SiCl2N(CH3)2/ScSi(010) (Sc/Si-terminated, axis convention c < a < b) was studied in rev-vdW-DF2 (remark: some starts fell apart, so it may be short-lived), where its shortest N-Sc distance (adsorbate N, surface Sc) equals 2.35 Å, its shortest Si-Sc distance (adsorbate Si, surface Sc) equals 2.73 Å, its nearest-neighbor distance from adsorbate Si to surface Si equals 2.91 Å, its shortest Cl-Sc distance (adsorbate Cl, surface Sc) equals 2.75 Å, its r_max(C–N), adsorbate-internal bonds equals 1.49 Å and its internal N-Si bond length of the adsorbate equals 1.86 Å.